W(110)-(2×1) with 0.5 ML of O in threefold hollow sites, surface W atom (bonded to 2 O and 10 W, and to N of the adsorbate; 1.0 Å below the adsorbate-free surface's top heavy atom) beside the adsorbed product of the step Hf(NMe2)4 → Hf(NMe2)3* + NMe2*, θ = 0.88 nm⁻² | RPBE ΔSCF on r2SCAN+rVV10 geometries (remark: its lab check passed, but had no case like this; the product may have lower forms) | W 4f7/2 binding energy (referenced to the Fermi level, calibrated to one measured line): 31.88 eV | W 4f7/2 CLS relative to the substrate component: 0.49 eV